tetragonal SnSSe (space group I4_1md), uniaxial [110] strain of +0.5% by PET-MAD-S 1.6 (machine-learned potential) => volume per atom 25.3 Å³/atom